First-principles data

crystal	method	lower principal epitaxial strain with respect to its own bcc (110) (positive = tensile) [%]	maximum principal misfit strain against its own bcc (110) plane (positive in tension) [%]	ε∥ relative to fcc (111) at the same atomic volume (+ tensile, − compressive) [%]
Al(111) substrate with a pseudomorphic V coating	r2SCAN+rVV10	-5.2	16.1	6.4